formula & system & method & remark & l = 0 component of the spin population in the atom's PAW augmentation sphere [electrons] & np↑ − np↓ within the atomic PAW sphere [electrons] & d component of the site-projected spin magnetisation (PAW sphere) [electrons] \\
\hline
low-density a-InGaZnO₄ model with ρ = 5.53 g·cm⁻³ & Zn atom (neighbours O at 1.89, 1.99, 2.03 and 2.12 Å; nearest metal Ga at 2.61 Å; 2.71 Å from the defect) at interstitial H (charge 0; as H on metal; nearest metals Zn at 1.7 Å, In at 2.4 Å, Zn at 2.7 Å, Zn at 3.0 Å and Zn at 3.8 Å) & LAK on r²SCAN geometries & a learned potential made the glass; the structure isn't a minimum in HSE06; this form is never the stable one in HSE06 & -0.003 & -0.003 & 0.003 \\